Calculated properties

crystal & space group & case & theory & result \\
\hline
GaAl4N5 & Cmc21 & interstitial Na & the study of a defect (r2SCAN, against HSE06's band edges, with one trapped carrier's self-interaction removed) & formation energy of the defect with the Fermi level at mid-gap, under growth conditions that favour it 4.15 eV; formation energy of interstitial Na at mid-gap, referenced to elemental Na 4.01 eV \\
Ca2AlNbO6 & P21/c & interstitial Co & the study of a defect (r2SCAN, against HSE06's band edges) & formation energy of the defect with the Fermi level at mid-gap, under growth conditions that favour it 3.04 eV; formation energy of interstitial Co at mid-gap, referenced to elemental Co 3.04 eV \\
Ga$_{2}$BeSiN$_{4}$ & I-4 & Na$_{i}$ center & the study of a defect (r2SCAN, against HSE06's band edges, with one trapped carrier's self-interaction removed) & formation energy of the defect with the Fermi level at mid-gap, under growth conditions that favour it 5.39 eV; formation energy of interstitial Na at mid-gap, referenced to elemental Na 5.25 eV \\
SnHgK$_{2}$S$_{4}$ & I-42m & Au$_{Hg}$ center & the study of a defect (r2SCAN+rVV10, against HSE06's band edges) & formation energy of the defect with the Fermi level at mid-gap, under growth conditions that favour it 0.71 eV \\
Al4AsP3 & P63mc & Si on P's site & the study of a defect (r2SCAN+rVV10, against HSE06's band edges) & formation energy of the defect with the Fermi level at mid-gap, under growth conditions that favour it 0.97 eV \\
Cd$_{2}$Mg$_{2}$Te$_{3}$Se & C2 & H$_{i}$ center & the study of a defect (r2SCAN+rVV10, against HSE06's band edges) & formation energy of the defect with the Fermi level at mid-gap, under growth conditions that favour it 1.84 eV \\
Bi$_{2}$GeTeO$_{8}$ & C2 & Cl$_{i}$ center & the study of a defect (r2SCAN, against HSE06's band edges) & formation energy of the defect with the Fermi level at mid-gap, under growth conditions that favour it 3.12 eV; formation energy of interstitial Cl at mid-gap, referenced to elemental Cl 1.92 eV \\
Zn2P2O7 & C2/c & O vacancy & the study of a defect (r2SCAN, against HSE06's band edges) & formation energy of the defect with the Fermi level at mid-gap, under growth conditions that favour it 1.26 eV \\
ZrHf$_{2}$O$_{6}$ & P2$_{1}$/c & V$_{O}$ center & the study of a defect (r2SCAN, against HSE06's band edges) & formation energy of the defect with the Fermi level at mid-gap, under growth conditions that favour it -0.91 eV \\
PaInRa$_{2}$O$_{6}$ & Fm-3m & K$_{Ra}$ center & the study of a defect (r2SCAN, against HSE06's band edges) & formation energy of the defect with the Fermi level at mid-gap, under growth conditions that favour it -0.56 eV \\
Lu3As5O12 & P1 & N on O's site & the study of a defect (r2SCAN, against HSE06's band edges, with one trapped carrier's self-interaction removed) & formation energy of the defect with the Fermi level at mid-gap, under growth conditions that favour it 1.50 eV \\
La2GaN3 & C2/c & Cu on La's site & the study of a defect (r2SCAN, against HSE06's band edges) & formation energy of the defect with the Fermi level at mid-gap, under growth conditions that favour it 3.27 eV \\
Ti$_{3}$SrO$_{7}$ & P2$_{1}$/m & H$_{i}$ center & the study of a defect (r2SCAN, against HSE06's band edges, with one trapped carrier's self-interaction removed) & formation energy of the defect with the Fermi level at mid-gap, under growth conditions that favour it -0.20 eV \\
Al$_{2}$GeO$_{5}$ & P-1 & F$_{i}$ center & the study of a defect (r2SCAN, against HSE06's band edges) & formation energy of the defect with the Fermi level at mid-gap, under growth conditions that favour it 4.75 eV; formation energy of interstitial F at mid-gap, referenced to elemental F 1.52 eV \\
RuMg$_{3}$I$_{8}$ & R-3m & Li$_{Mg}$ center & the study of a defect (r2SCAN, against HSE06's band edges) & formation energy of the defect with the Fermi level at mid-gap, under growth conditions that favour it -0.24 eV \\
AlGeTaO6 & P42nm & interstitial F & the study of a defect (r2SCAN, against HSE06's band edges) & formation energy of the defect with the Fermi level at mid-gap, under growth conditions that favour it 4.08 eV; formation energy of interstitial F at mid-gap, referenced to elemental F 1.01 eV \\
Hf2O2SeS & P4mm & interstitial H & the study of a defect (r2SCAN+rVV10, against HSE06's band edges) & formation energy of the defect with the Fermi level at mid-gap, under growth conditions that favour it 2.18 eV \\
ordered Cd$_{0.2}$Zn$_{0.8}$S & I-4 & P$_{S}$ center & the study of a defect (r2SCAN+rVV10, against HSE06's band edges, with one trapped carrier's self-interaction removed) & formation energy of the defect with the Fermi level at mid-gap, under growth conditions that favour it 0.85 eV \\
ScBa$_{3}$Sb$_{3}$ & Cmce & H$_{i}$ center & the study of a defect (r2SCAN+rVV10, against HSE06's band edges) & formation energy of the defect with the Fermi level at mid-gap, under growth conditions that favour it 1.03 eV \\
indium oxide bromide (InOBr) & Pmmn & Mg$_{In}$ center & the study of a defect (r2SCAN+rVV10, against HSE06's band edges, with one trapped carrier's self-interaction removed) & formation energy of the defect with the Fermi level at mid-gap, under growth conditions that favour it 1.57 eV \\
Cd$_{2}$Na$_{3}$SbO$_{6}$ & C2/m & V$_{Na}$ center & the study of a defect (r2SCAN, against HSE06's band edges, with one trapped carrier's self-interaction removed) & formation energy of the defect with the Fermi level at mid-gap, under growth conditions that favour it 1.18 eV \\
MgZn3Te4 & P-43m & interstitial H & the study of a defect (r2SCAN+rVV10, against HSE06's band edges) & formation energy of the defect with the Fermi level at mid-gap, under growth conditions that favour it 2.01 eV \\
ordered Mg$_{0.2}$Hg$_{0.8}$Te & I-4m2 & H$_{i}$ center & the study of a defect (r2SCAN+rVV10, against HSE06's band edges) & formation energy of the defect with the Fermi level at mid-gap, under growth conditions that favour it 1.26 eV \\
Sn$_{2}$HfO$_{4}$ & P4$_{2}$/mbc & N$_{O}$ center & the study of a defect (r2SCAN, against HSE06's band edges, with one trapped carrier's self-interaction removed) & formation energy of the defect with the Fermi level at mid-gap, under growth conditions that favour it 1.62 eV \\